Within PBEsol, YNiIn (space group P-62m) (+2% equibiaxial strain in (10-10)) is found to have an average DOS within approximately ±0.2 eV of the Fermi level of 0.808 states/eV per atom and an average in-plane stress (σ_xx + σ_yy)/2 (tensile > 0) of 2.538 GPa. TlKIn2O2 (space group Cm) (at 6 GPa) was studied in PBEsol, where its average DOS within approximately ±0.2 eV of the Fermi level equals 0.125 states/eV per atom. Within r²SCAN+rVV10, Fe2Ga2O5 (space group P-3m1) is found to have an average DOS within approximately ±0.2 eV of the Fermi level of 0.250 states/eV per atom, a spin polarisation near the Fermi level of -86.09 % and a maximum atom-resolved spin moment of 3.666 μB. Within SCAN, CuInSn (space group P4mm) is found to have an average DOS within approximately ±0.2 eV of the Fermi level of 0.382 states/eV per atom.